DFT results

Q: What does DFT-r2SCAN give for Os₂CoP₆ in P1̄?
A: The net magnetic moment is 0.00 μB/atom.

Q: What does Boltzmann equation in PET-MAD, on a structure that the potential relaxed and DFT didn't give for HgCuRbSiTe₄ in P3₁ (temperature: 300)?
A: The mean lattice thermal conductivity at 300 K by the Boltzmann equation in a learned potential is 0.38 W/(m K), the lattice thermal conductivity in its best direction at 300 K by the Boltzmann equation in a learned potential is 0.39 W/(m K), the lattice thermal conductivity in its worst direction at 300 K by the Boltzmann equation in a learned potential is 0.38 W/(m K), the ratio of the best direction's lattice thermal conductivity to the worst's at 300 K by the Boltzmann equation in a learned potential is 1.04, the mean lattice thermal conductivity with one isotope of each element at 300 K by the Boltzmann equation in a learned potential is 0.38 W/(m K) and the mean width of the phonons, as a share of their frequency, at 300 K by the Boltzmann equation in a learned potential is 6.48 %.

Task: estimate the DFT-r2SCAN result for MnCrV₂Si in P2₁2₁2₁.
Answer: bulk modulus 100 GPa

Q: What does DFT-r2SCAN give for CsLuW2O8 in P-3m1?
A: The formation energy is -2.73 eV/atom.